DFT results

Task: estimate the ωB97M-V//ωB97X-D3(BJ) result for the gas-phase dissociation TaFCl⁺ → TaCl + F⁺ (remark: not checked against measurements; includes a large, rough spin-orbit shift; a ground state's spin is unsure).
Answer: energy change on dissociation at 0 K 16.03 eV

Task: estimate the ωB97M-V//ωB97X-D3(BJ) result for the gas-phase dissociation InCl(NH2)2⁺ → In(NH2)2 + Cl⁺ (remark: not checked against measurements).
Answer: energy change on dissociation at 0 K 8.16 eV

Q: What does ωB97M-V//ωB97X-D3(BJ) give for CoF3⁻(g) → CoF2⁻(g) + F(g) (remark: not checked against measurements)?
A: The energy change on dissociation at 0 K is 4.82 eV.

Q: What does ωB97M-V//ωB97X-D3(BJ) give for the gas-phase dissociation SiMe(SiH3)⁻ → SiMe + SiH3⁻ (remark: not checked against measurements)?
A: The energy change on dissociation at 0 K is 2.38 eV.

Task: estimate the ωB97M-V//ωB97X-D3(BJ) result for the unimolecular decomposition ZnCl(NC4H8)⁻ → Cl⁻ + Zn(NC4H8) in vacuum (ligand: pyrrolidino) (remark: not checked against measurements).
Answer: energy change on dissociation at 0 K 1.61 eV

Q: What does ωB97M-V//ωB97X-D3(BJ) give for loss of Cl⁺ from gas-phase SiH2ClBr⁺ leaving neutral SiH2Br (remark: not checked against measurements)?
A: The energy change on dissociation at 0 K is 7.05 eV.

Task: estimate the ωB97M-V//ωB97X-D3(BJ) result for the gas-phase dissociation GaCl2(OSiMe3)⁻ → GaCl(OSiMe3) + Cl⁻ (remark: not checked against measurements).
Answer: energy change on dissociation at 0 K 2.31 eV

Q: What does ωB97M-V//ωB97X-D3(BJ) give for the gas-phase dissociation BHF2⁺ (much stretched) → BF2 + H⁺ (remark: not checked against measurements; DFT may falsely share the charge between the ion's pieces)?
A: The energy change on dissociation at 0 K is 5.19 eV.